Q: What does harmonic transition-state theory on r²SCAN+rVV10//rev-vdW-DF2 give for the reaction Ru(tmm)(CO)3* + O* → Ru(CH2C(CH)CH2)(CO)3* + OH* on Ru(0001) (tmm: trimethylenemethane) (remark: the same calculation in rev-vdW-DF2 missed its lab check on barriers)?
A: The log10 of the forward rate constant in s⁻¹ (200 °C, per site at unit coverages) is -3.1, the log10 of the forward rate constant in s⁻¹ (300 °C, per site at unit coverages) is -0.3 and the log10 of the forward rate constant in s⁻¹ (400 °C, per site at unit coverages) is 1.6.

Q: What does r²SCAN+rVV10 give for an O atom (in C6H20HfLaN3O2; bonded to Hf and La) of the adsorbed product of the step La-O-H* + Hf(NMe2)4 → La-O-Hf(NMe2)3* + HNMe2 (earlier: LaCp3 binds at O-H and loses Cp as CpH, then H2O replaces the grafted group's Cp with OH, releasing CpH (twice)) on α-cristobalite SiO2 (101) with silanol number αOH = 4.9 nm⁻² (single silanols) (coverage = 0.61/nm2) (remark: the product may have lower forms)?
A: The bond length O-Hf is 1.88 Å, the bond length O-La is 2.24 Å and the height above the adsorbate-free surface's top heavy atom is 0.5 Å.

Task: estimate the ωB97M-V//ωB97X-D3(BJ) result for the gas-phase dissociative electron attachment e⁻ + TiMeF → TiF + CH3⁻ (remark: not checked against measurements).
Answer: thermochemical threshold energy at 0 K 2.70 eV

Task: estimate the unimolecular rate theory on CCSD(T)//PBE0-D3(BJ) result for gaseous WOBr (10 Pa partial pressure, N2 buffer gas at 100 Pa) (remark: the same calculation in ωB97M-V missed its lab check on main-group rates; spin-orbit coupling is treated only roughly; a ground state's spin is unsure).
Answer: log10 of an upper bound on the total one-step unimolecular decomposition rate in s⁻¹ (100 °C) -40.9, log10 of an upper bound on the total one-step unimolecular decomposition rate in s⁻¹ (200 °C) -30.3, log10 of an upper bound on the total one-step unimolecular decomposition rate in s⁻¹ (300 °C) -23.4 and log10 of an upper bound on the total one-step unimolecular decomposition rate in s⁻¹ (400 °C) -18.6

Q: What does r2SCAN give for Al impurity at the bcc Mo Σ7 (321)[-111] symmetric tilt GB (replacing molybdenum 2.0 Å from the grain-boundary plane, one solute atom for every 0.93 nm²) (remark: this method missed its lab check)?
A: The segregation energy from a substitutional site in bulk Mo (negative if bound) is -0.10 eV.

Task: estimate the PBEsol result for Hf0.5Zr0.5O2 in the antipolar Pbca structure with a cation-site Si doping level of 6.25% (εxx = εyy = -1% referred to the polar phase's (111) plane, this phase's own lowest-energy orientation, one SQS realization, Hf15Zr15Si2O64) (remark: not checked against measurements).
Answer: shortest edge of the pseudocubic cell 4.987 Å, middle edge of the pseudocubic cell 5.030 Å and longest edge of the pseudocubic cell 5.198 Å

Task: estimate the RPBE result for interstitial H in Co [Fm-3m] (ferromagnetic, most stable site, H next to 6 Co) (remark: rough, from a coarse k-mesh).
Answer: relaxation volume 1.5 Å³

Q: What does harmonic transition-state theory on rev-vdW-DF2 give for SiCl2N(CH3)2* → N(CH3)2* + SiCl2* on Si-terminated Mo3Si(110) (remark: this method missed its lab check on barriers)?
A: The log10 of the forward rate constant in s⁻¹ (200 °C) is 7.1, the log10 of the forward rate constant in s⁻¹ (300 °C) is 8.2, the log10 of the forward rate constant in s⁻¹ (400 °C) is 9.0 and the log10 of the backward rate constant in s⁻¹ (300 °C, per site at unit coverages) is 10.7.

Q: What does rev-vdW-DF2 give for CH3C(CH)NCHC* on Si-terminated CoSi2(111)?
A: The shortest bond from adsorbate C to surface Si is 1.83 Å, the shortest bond from adsorbate C to surface Co is 1.97 Å, the shortest bond from adsorbate N to surface Si is 1.84 Å, the longest C-C bond length within the adsorbate is 1.50 Å and the longest C-N bond length within the adsorbate is 1.43 Å.

Q: What does ωB97M-V//ωB97X-D3(BJ) give for the gas-phase dissociative ionization e⁻ + PH2Et → PHEt + H⁺ + 2 e⁻ (remark: not checked against measurements)?
A: The thermochemical threshold energy at 0 K is 16.92 eV.

Task: estimate the HSE06 (partly with r²SCAN force constants) + T-matrix and Boltzmann transport result for the Au_C defect in cubic diamond (C) (charge state -1, 2 unpaired electrons, free-carrier scattering neglected, defect concentration 1 × 10²⁰ cm⁻³) (remark: the same calculation in r2SCAN missed its lab check on dopants that give free carriers; leaves out scattering by the defect's spin or reorientation; rough, as its spin state depends on the k-points).
Answer: reduction of the lattice thermal conductivity at 300 K 88 % and added thermal resistivity at 300 K 2.9 m K/kW

Task: estimate the scalar-relativistic MP2 result for the K–Rh pair (neutral atoms, isolated) (lowest state found, referenced to the free atoms) (remark: not checked against measurements).
Answer: interaction energy (0.35 Å apart) 4110.5 eV, interaction energy (0.4 Å apart) 2855.9 eV, interaction energy (0.45 Å apart) 2052.5 eV, interaction energy (0.5 Å apart) 1514.8 eV, interaction energy (0.6 Å apart) 875.4 eV and interaction energy (0.7 Å apart) 522.2 eV

Task: estimate the HSE06 result for the C_N defect in sinoite (Si2N2O) (charge 0, spin 1/2, about C1 symmetry, nucleus: Si with 1 O at 1.62 Å and 3 N at 1.72 to 1.73 Å, 4.44 Å from the atom with the most spin) (remark: the isotropic part lacks core polarization).
Answer: isotropic ²⁹Si hyperfine coupling a -5.95 MHz and axial ²⁹Si hyperfine coupling b (A∥ = a + 2b) -0.79 MHz

Task: estimate the ωB97M-V//ωB97X-D3(BJ) result for the gas-phase dissociative ionization e⁻ + ZrCl3(NC4H8) → ZrCl3⁺ + NC4H8 + 2 e⁻ (ligand: pyrrolidino) (remark: not checked against measurements).
Answer: thermochemical threshold energy at 0 K 11.68 eV

Q: What does HSE06-D3(BJ)//r²SCAN+rVV10 give for bis(ethylcyclopentadienyl)ruthenium adsorbed on a full inhibitor layer of bis(dimethylamino)dimethylsilane (bound by SiMe2(NMe2)2 + H* → SiC4H12N* + C2H7N; 3.1 per nm²) on amorphous Ta2O5 with 4.7 OH per nm² (1.27 nm² cell) (remark: not checked against measurements; one patch of a glass that a learned potential made; the slab has a lower form)?
A: The molecular adsorption energy (negative if bound) is -0.66 eV.

Task: estimate the r²SCAN+rVV10 result for a top Sc atom (originally bonded to 5 F) carrying 2 Br (the surface has 2 F fewer) on ScF3(100) (5-fold-coordinated site) (1.62 nm^2 surface supercell) (remark: a state may be metastable).
Answer: Bader charge of the Sc atom 2.20 e, total Bader charge of the ligands -1.36 e, outward displacement of the Sc atom 0.01 Å, length of the Sc atom's shortest bond to the surface 1.98 Å and number of the Sc atom's remaining bonds to the surface 4

Q: What does LAK on r²SCAN geometries give for an In atom (with a share of the trapped electrons; neighbours O at 2.07, 2.09 and 2.26 Å; nearest metal Ga at 2.63 Å; 3.97 Å from the defect) at interstitial H (charge -1; as a hydroxyl; nearest metals Ga at 2.2 Å, Ga at 2.3 Å, Ga at 2.6 Å, Zn at 2.7 Å and Ga at 2.8 Å) in amorphous InGaZnO4 generated with a cooling rate of 270 K/ps (remark: such values missed their lab check, which had only other elements; a learned potential made the glass; metals trap two of the electrons, and in HSE06 such forms are almost never as stable as charge +1; includes a lasting rearrangement of the glass; the sign means little, as η is near 1)?
A: The quadrupole coupling C_Q of ¹¹⁵In is 417 MHz and the field-gradient asymmetry η is 0.95.

Task: estimate the r2SCAN result for the P_N defect in beta-Si3N4 [No. 176] (N sublattice position coordinated by 3 Si atoms, mean separation 1.74 Å, total spin magnetization 1 μB (charge state -1), 0 μB (charge state -2), metastable state of the -1 defect) (remark: one charge is never the lowest (negative U)).
Answer: mass-weighted displacement ΔQ between the charge states (-1/-2) 2.05 amu^½ Å and largest displacement of an atom between the charge states (-1/-2) 0.33 Å

Q: What does r2SCAN give for Sb substituting for Si at the Σ5 (210)[001] symmetric tilt grain boundary in fluorite NiSi2 (substituting for Si 1.0 Å from the boundary plane, one solute atom per 1.30 nm²) (remark: not checked against measurements)?
A: The segregation energy from a substitutional site in bulk NiSi2 (negative if bound) is -1.16 eV.

Q: What does r²SCAN with a full core hole give for an O atom (neighbours Ga at 1.83 Å (which has 4 O), Zn at 1.92 Å (4 O), In at 2.12 Å (5 O)) in a-InGaZnO (In:Ga:Zn = 5:1:3) (quenched structure 2, no defects, broadening of 1 eV, energy axis shifted so the ZnO peak matches experiment) (remark: not checked against measurements; a learned potential made the glass)?
A: The peak cross-section of the O K-edge absorption (1st of 3 peaks) is 1.10 Mb, the peak cross-section of the O K-edge absorption (2nd of 3 peaks) is 0.96 Mb and the peak cross-section of the O K-edge absorption (3rd of 3 peaks) is 0.38 Mb.

Task: estimate the optB88-vdW//PBE0-D3(BJ) result for the gas-phase reaction CH3NHCH2CH2N(CH3)CH3 → CH3N(CH3)CHCH2 + CH3NH2 (remark: not checked against measurements).
Answer: reaction enthalpy at 298 K 32.2 kJ/mol

Task: estimate the HSE06 (partly with r²SCAN force constants) + T-matrix and Boltzmann transport result for the O_Sb defect in aluminum antimonide (AlSb) [No. 216] (1×10²⁰ cm⁻³ defects in the -1 charge state, O displaced from the lattice site on relaxation, without phonon–carrier scattering) (remark: the same calculation in r2SCAN missed its lab check on dopants that give free carriers; the defect's scattering is probably a little low).
Answer: mean phonon-defect scattering rate (0.5 THz) 1.2 ns⁻¹, mean phonon-defect scattering rate (1 THz) 50 ns⁻¹, mean phonon-defect scattering rate (1.5 THz) 71 ns⁻¹, mean phonon-defect scattering rate (2 THz) 69 ns⁻¹ and mean phonon-defect scattering rate (3 THz) 110 ns⁻¹

Task: estimate the optB88-vdW//PBE0-D3(BJ) result for the gas-phase reaction CH3NCHC(CH2)OH → CH2CCHNCH2 + H2O (remark: not checked against measurements).
Answer: reaction enthalpy at 298 K 146.6 kJ/mol

Task: estimate the PBE0-D3(BJ)/SMD//B3LYP-D4 with no outer waters and a literature proton hydration energy result for the aqueous acid–base equilibrium C2H6NO2⁺ ⇌ H⁺ + C2H5NO2 (ligand, in any protonation state: acetohydroxamate) (remark: the same calculation in ωB97M-V/SMD missed its lab check; the method's mean absolute error on like measurements is 3.8 log units).
Answer: pKa at 25 °C -4.2

Task: estimate the r²SCAN+rVV10 result for a 5-layer stack of WS2 in AbA BaB CbC BaB AbA stacking (stacking written from the bottom layer up, anion sites capitalized) (remark: not checked against measurements).
Answer: conduction band minimum relative to the vacuum above (at 0.53 of the way from Γ to K) -4.093 eV, share of the conduction band minimum on layer 1 from the bottom 9 %, share of the conduction band minimum on layer 2 from the bottom 23 %, share of the conduction band minimum on layer 3 from the bottom 37 %, share of the conduction band minimum on layer 4 from the bottom 23 % and share of the conduction band minimum on layer 5 from the bottom 9 %

Task: estimate the r²SCAN ΔSCF on r²SCAN+rVV10 geometries result for a C atom (in CH3In; bonded to 3 H and In) of reacted InMe3 (split into CH3In (on Ni and Si) and 2 × CH3 (on Si)) on bare NiSi(010), in the setting Pnma, whose b is the shortest axis (coverage 0.89 per nm²) (remark: its lab check passed, but had no case like this; the thin slab distorts; the surface is metastable, as it has a lower form; other products may be lower).
Answer: core-level C 1s binding energy (from the Fermi level, calibrated to one measured line) 283.61 eV

Q: What does harmonic transition-state theory on optB88-vdW//rev-vdW-DF2 give for SiFI2(a) → SiFI(a) + I(a) on the Si-terminated (10-12) face of NbSi2 (remark: the same calculation in rev-vdW-DF2 missed its lab check on barriers; the saddle has no imaginary mode on a rigid slab; the barrier may be too low, as DFT didn't follow the whole path)?
A: The log10 of the forward rate constant in s⁻¹ (200 °C) is 10.1, the log10 of the forward rate constant in s⁻¹ (300 °C) is 10.5, the log10 of the forward rate constant in s⁻¹ (400 °C) is 10.8 and the log10 of the backward rate constant in s⁻¹ (300 °C, per site at unit coverages) is 7.1.

Task: estimate the r2SCAN result for L12 Tl3La (r2SCAN-optimized geometry).
Answer: mean Fermi velocity 8.62 ×10⁵ m/s

Task: estimate the PBEsol ΔSCF on r²SCAN+rVV10 geometries result for a Hf atom (bonded to 4 O, and to 3 O of the surface) of intact adsorbed Hf(OMe)4 on hydroxylated alpha-phase Al2O3 (0001) with 15.3 × 10¹⁴ bridging OH groups per cm² (coverage = 0.73/nm2) (remark: not checked against measurements; less sure for a transition metal in a compound).
Answer: core-level Hf 4f7/2 binding-energy shift (relative to Hf bonded to 4 O in gaseous Hf(OMe)4) -1.41 eV

Task: estimate the LC-ωPBE-D3(BJ)/SMD//B3LYP-D4 result for the aqueous Ge–Si oxidation reaction between H2O2 and the Ge(SiH3)(OH)2–SiH3 molecular cluster model of SiGe (3 additional explicit water molecules, 1 M etchant, stepwise oxidation) (remark: this method missed its lab check).
Answer: Gibbs energy of the product complex relative to the separated reactants (25 °C) -435.4 kJ/mol

Q: What does HSE06 give for N on As's site next to a vacancy of Ga in zinc-blende GaAs [F-43m] (charge -1, spin 1, about Cs symmetry, nucleus: As with 4 Ga at 2.45 to 2.48 Å, 4.08 Å from the atom with the most spin, mean of 2 alike)?
A: The quadrupole coupling eQVzz/h of ⁷⁵As is 13.5 MHz, the field-gradient asymmetry η is 0.46, the net spin on the atom (in its Voronoi cell) is 0.043 electrons, the net s spin on the atom (in its PAW sphere) is 0.001 electrons and the net p spin on the atom (in its PAW sphere) is 0.025 electrons.

Q: What does ωB97M-V//ωB97X-D3(BJ) give for gaseous SnOBr2 (name: dibromooxotin)?
A: The O 2p share of the extra electron's orbital in the relaxed anion is 67 %, the Sn 5s share of the extra electron's orbital in the relaxed anion is 12 %, the Br 4p share of the extra electron's orbital in the relaxed anion is 11 %, the Sn 5p share of the extra electron's orbital in the relaxed anion is 6 % and the root-mean-square radius of the extra electron's orbital in the relaxed anion is 1.9 Å.